rev-vdW-DF2 with spin-orbit coupling run on monolayer PtSe2 on a polar monolayer of α-In2Se3-type Ga2Se3, 1×1 on 1×1 cells, the polar layer strained to fit, the polar layer's dipole towards PtSe2, which lies on its fourfold side (remark: not checked against measurements) finished: computed bandgap = 0.54 eV
HSE06 on r2SCAN+rVV10 geometries run on Al-doped rutile TiO2 with 2 Al replacing Ti and 1 O vacancy per 8 formula units, (110) film, biaxial strain ε = +1%, minimum-energy configuration among those sampled, Cm space group (remark: not checked against measurements) finished: computed bandgap = 3.81 eV